DFT results

Calculations on the (100) surface of Y₄BaS₆ (Cmcm) (outermost layer Y4BaS6, subsurface Y4BaS6) with r2SCAN yield an electron work function of 2.90 eV.
Calculations on the (110) surface of CoLaC₂ (Cc) (outermost layer a half layer of La, subsurface Co) with r2SCAN yield an electron work function of 2.42 eV.
With r2SCAN+rVV10, we obtain for the (001) surface of Sc5SbTe5 (C2/m) (ending in Te over ScTe) an electron work function of 4.95 eV.
With r2SCAN+rVV10, we obtain for the (101̄1) surface of EuAu₃(CN)₆·3H₂O (P6₃/mcm) (outermost layer H (out of EuCHO), subsurface H, a half layer of N, O (out of NO), a half layer of C, 0.5 Au (out of 3 Au), a half layer of C, N (out of NO), a half layer of N, H, H (out of CH), EuCO (out of EuCHO), H, H, NO (out of N₂O) and C) an electron work function of 5.38 eV.
Calculations on the (201̄) surface of Ni₂Y₃La₂ (C2/m) (outermost layer La, subsurface Y) with r2SCAN yield an electron work function of 2.78 eV.
Calculations on the (0001) surface of La5NiPb3 (P63/mcm) (ending in LaNi (out of La2Ni) over La3Pb3) with r2SCAN yield an electron work function of 2.80 eV.
Calculations on the (001) surface of Ti6In2N (P4/mmm) (ending in TiIn over Ti2N) with r2SCAN yield an electron work function of 4.19 eV.
Calculations on the (011) surface of Ba3SnO (Imma) (ending in Ba2Sn over O) with r2SCAN+rVV10 yield an electron work function of 2.94 eV.
Calculations on the (0001) surface of LuCuIn (P-62m) (ending in Lu3Cu over Cu2In3) with r2SCAN yield an electron work function of 3.37 eV.
Calculations on the (100) surface of ThAu2In (Fm-3m) (ending in half a plane of Au over ThIn) with r2SCAN yield an electron work function of 4.31 eV.
Calculations on the (101̄1) surface of Sc₈CO₃N₃ (R3̄m) (outermost layer a half layer of O₂N, subsurface 4 Sc) with r2SCAN yield an electron work function of 4.58 eV.
With r2SCAN, we obtain for the (100) surface of TiVP (Pnma) (ending in half a plane of P over V) an electron work function of 4.53 eV.
With r2SCAN, we obtain for the (100) surface of A15 GaMo₃ (outermost layer Mo₂Ga, subsurface Mo) an electron work function of 4.65 eV.
With r2SCAN, we obtain for the (101̄1) surface of Ni₄GdB (P6/mmm) (outermost layer Gd, subsurface Ni) an electron work function of 3.12 eV.
With r2SCAN, we obtain for the (100) surface of Sc₅As₂Se (Pnma) (outermost layer a half layer of Sc, subsurface Se, 2 Sc, 2 As, Sc, Sc, Sc, Sc, 2 As, 2 Sc, Se, 2 Sc and Se) an electron work function of 3.26 eV.
With r2SCAN, we obtain for the (100) surface of Rh₂TaCa (P4/mmm) (outermost layer 2 Rh, subsurface CaTa) an electron work function of 3.92 eV.